DFT results

P63mc MoN(10-10) on P42/nmc ZrO2(001)
functional: r2SCAN+rVV10 with HSE06 band edges
remark: this method failed a lab check: a barrier's change between two metals on one substrate
φ_Bn: 1.38 eV
φ_Bp: 4.31 eV

tetragonal PdSe(001)/hexagonal MoSe2(0001) heterostructure
functional: r2SCAN+rVV10 with HSE06 band edges
valence band offset ΔE_v (positive if lower in MoSe2): 0.0668 eV
conduction band offset ΔE_c (positive if lower in MoSe2): -0.426 eV

R-3m BaTiF6(11-20) on P63mc BeO(11-20)
functional: r2SCAN+rVV10
work of separation: 0.363 J/m2
shortest interfacial contact distance: 1.73 Å
dipole-induced potential shift at the interface: -0.702 eV

Hg0.125Mg0.875S/GaAs on GaAs(110)
functional: HSE06 + spin-orbit coupling
remark: this method failed a lab check: barrier for electrons
conduction band offset ΔE_c (positive if lower in Hg0.125Mg0.875S): -0.0261 eV

Im-3m K(100) on Pnma SrHfO3(010)
functional: r2SCAN+rVV10
remark: this method failed a lab check: work of separation
work of separation: 0.504 J/m2

HfSb (P2_13)
functional: r²SCAN
B_0: 117 GPa

tetragonal Ir3Si(101)/cubic SiC2N4(111) interface
functional: r2SCAN+rVV10
shortest interfacial contact distance: 2.14 Å

Fm-3m Al(100) on Pm-3m RbCaF3(100)
functional: r2SCAN+rVV10 with HSE06 band edges
remark: this method failed a lab check: a barrier's change between two metals on one substrate
φ_Bn: 2.75 eV
φ_Bp: 5.97 eV

tetragonal Ca4Sb2O(001)/PbFCl-type LaSF(001) interface
functional: r2SCAN+rVV10
work of separation: 0.466 J/m2
shortest interfacial contact distance: 2.82 Å
dipole-induced potential shift at the interface: -0.476 eV

MgI2 on Mo0.5W0.5Te2
functional: r2SCAN+rVV10 with HSE06 band edges
remark: this method failed a lab check: barrier for holes
valence band offset ΔE_v (positive if lower in MgI2): 1.89 eV

P21/m HfSe3(001) on R-3c Ga2O3(01-12)
functional: r2SCAN+rVV10 with HSE06 band edges
valence band offset ΔE_v (positive if lower in Ga2O3): 1.84 eV
conduction band offset ΔE_c (positive if lower in Ga2O3): -1.96 eV

orthorhombic V6Si5(110)/orthorhombic Ca2Ge(100) interface, fit 2
functional: r2SCAN+rVV10
shortest interfacial contact distance: 2.35 Å
dipole-induced potential shift at the interface: 2.95 eV

tetragonal BaTiO3(110)/cubic InSb(110) interface
functional: r2SCAN+rVV10
work of separation: 0.598 J/m2
shortest interfacial contact distance: 2.14 Å
dipole-induced potential shift at the interface: -0.633 eV

P4/mmm MnPt(101) on P63/mmc Ru(0001)
functional: r2SCAN+rVV10
work of separation: 4.66 J/m2
shortest interfacial contact distance: 2.71 Å
contact potential across the interface: -0.0528 eV

Pnna GeAsSe(001) on Fm-3m PbSe(100)
functional: r2SCAN+rVV10
work of separation: 0.338 J/m2
shortest interfacial contact distance: 3.40 Å
dipole-induced potential shift at the interface: 0.00949 eV

hexagonal Tm(0001)/rhombohedral As(0001) interface
functional: r2SCAN+rVV10
work of separation: 2.77 J/m2
shortest interfacial contact distance: 2.67 Å
contact potential across the interface: -1.10 eV

Pm-3m LaSn3(110) on Fm-3m Co2FeGa(110), fit 2
functional: r2SCAN+rVV10
work of separation: 2.08 J/m2
shortest interfacial contact distance: 2.52 Å
contact potential across the interface: -1.44 eV

I4/mmm TaNi2(110) on P63mc ZnS(0001)A [4H polytype]
functional: r2SCAN+rVV10
remark: this method failed a lab check: work of separation
work of separation: 1.97 J/m2

(103) Cd2GeSiAs4 surface (I-4)
functional: r2SCAN+rVV10
remark: may be polar
surface energy per unit area: 0.83 J/m2

Pd(111) on PbWO4(101) (scheelite structure)
functional: r2SCAN+rVV10
remark: this method failed a lab check: a work of adhesion's change between two substrates
work of separation: 0.850 J/m2
work of adhesion W_ad (at most 2γ_metal): 0.852 J/m2
equilibrium contact angle: 123 °

face-centered cubic Pd(111)/tetragonal Nb21S8(110) interface
functional: r2SCAN+rVV10
work of separation: 4.69 J/m2
shortest interfacial contact distance: 2.38 Å
contact potential across the interface: 1.69 eV

A15 Nb3Au(100)/cubic CsHgF3(100) interface
functional: r2SCAN+rVV10
shortest interfacial contact distance: 2.01 Å
dipole-induced potential shift at the interface: -0.636 eV

BiSc4Te3 (P-3m1)
functional: r2SCAN+rVV10
E_f: -1.23 eV/atom

hexagonal Re(10-10) on a cubic MgAl2O4(100) substrate, fit 3
functional: r2SCAN+rVV10 with HSE06 band edges
remark: this method failed a lab check: a barrier's change between two metals on one substrate
φ_Bn: 2.98 eV
φ_Bp: 4.29 eV

P63/mmc C(0001) on P-6m2 WC(11-20)
functional: r2SCAN+rVV10
work of separation: 0.584 J/m2
shortest interfacial contact distance: 2.56 Å
contact potential across the interface: -0.422 eV

face-centered cubic Pt(100)/pyroxene-type BiGaO3(100) interface, fit 3
functional: r2SCAN+rVV10
shortest interfacial contact distance: 2.03 Å
dipole-induced potential shift at the interface: 1.67 eV

I4/mmm Ba4As2O(001) on Fm-3m MgS(100), fit 2
functional: r2SCAN+rVV10
work of separation: 0.482 J/m2
shortest interfacial contact distance: 2.68 Å
dipole-induced potential shift at the interface: -0.902 eV

orthorhombic Ca2Si(001)/cubic MgSe(100) heterostructure
functional: r2SCAN+rVV10 with HSE06 band edges
valence band offset ΔE_v (positive if lower in MgSe): 1.97 eV
conduction band offset ΔE_c (positive if lower in MgSe): 0.112 eV

GaAs0.8125Sb0.1875/GaAs0.1875Sb0.8125 on GaAs0.5Sb0.5(001)
functional: HSE06 + spin-orbit coupling
conduction band offset ΔE_c (positive if lower in GaAs0.8125Sb0.1875): 0.432 eV
valence band offset ΔE_v (positive if lower in GaAs0.1875Sb0.8125): -0.402 eV
calculated band gap E_g of GaAs0.8125Sb0.1875: 0.603 eV
calculated band gap E_g of GaAs0.1875Sb0.8125: 0.633 eV

Pnnm NiSb2(110) on P-4m2 AlGaAs2(112) [zincblende (110)]
functional: r2SCAN+rVV10
remark: this method failed a lab check: work of separation
work of separation: 0.998 J/m2

palmierite-type Sr3V2O8(0001)/cubic CaS(100) heterostructure
functional: r2SCAN+rVV10 with HSE06 band edges
valence band offset ΔE_v (positive if lower in CaS): -1.91 eV
conduction band offset ΔE_c (positive if lower in CaS): -0.0739 eV

hexagonal NbAu2(10-10) on a cubic ZrO2(111) substrate
functional: r2SCAN+rVV10 with HSE06 band edges
remark: this method failed a lab check: a barrier's change between two metals on one substrate
φ_Bn: 0.685 eV
φ_Bp: 4.31 eV